First-principles data

Within LAK, NbVO5(100) (Pmn2_1) (7.4 Å film) (remark: doubtful: it includes the strain energy of another functional's geometry) is found to have a surface energy of 0.57 J/m2.

lithium metagallate(001) (P4_12_12) (8.0 Å film) was studied in DFT (LDA) (remark: doubtful: it includes the strain energy of another functional's geometry), where its surface energy equals 1.81 J/m2.

CuPt-type Ga2AsSb(11-20) (6.4 Å film) was studied in DFT-PBE, where its surface energy equals 0.49 J/m2.

The (001) surface of FeGa3 (P42/mnm) (9.7 Å film) was studied in DFT-PBEsol, where its surface energy equals 1.93 J/m2.

As measured, ZnTe (F-43m) has a surface energy of 0.56 J/m² ((110) face, fracture energy, fracture experiments). The (10-10) surface of ZnTe (P63mc) (5.0 Å film) was studied in DFT-PBEsol, where its surface energy equals 0.56 J/m2.

The (11-20) surface of YAlO3 (R-3c) (10.5 Å film) was studied in SevenNet-0 (machine-learned potential), where its surface energy equals 1.19 J/m2.

SnGeO4(100) (I-4m2) (3.9 Å film) was studied in RPBE (remark: doubtful: it includes the strain energy of another functional's geometry), where its surface energy equals 0.46 J/m2.

Within DFT (LDA), InAlN2(110) (I-42d) (8.2 Å film) is found to have a surface energy of 2.12 J/m2.